DFT results

r2SCAN+rVV10 gives a Ti₃Al(0001)/InGaAs₂(100) [zincblende (110)] stack a shortest distance across of 2.41 Å and an interface dipole of -0.254 eV.